{"formula": "P6_3mc ZnO with a substitutional Ti_Zn concentration of 8.8×10²⁰ cm⁻³ (2.08% of Zn sites)", "case": "neutral dopants on a regular lattice, r2SCAN cell of the dopant-free crystal, SOC off", "xc": "LAK on r2SCAN geometries", "remark": "the same calculation in HSE06 missed its lab check", "optical effective mass for E ∥ c (pure host, rigid bands, equal electron count) [m_0]": 0.508, "optical mass tensor component normal to c for undoped host bands rigidly filled to the same electron density [m_0]": 0.526}
{"formula": "GaN (P63mc) with Se on 2.08% of the N sites (9.2×10²⁰ cm⁻³)", "case": "periodic array of neutral dopants, at the undoped r2SCAN lattice, no spin-orbit coupling", "xc": "LAK on r2SCAN geometries", "remark": "the same calculation in HSE06 missed its lab check", "optical effective mass for E ∥ c (pure host, rigid bands, equal electron count) [m_0]": 0.390, "optical mass tensor component normal to c for undoped host bands rigidly filled to the same electron density [m_0]": 0.437}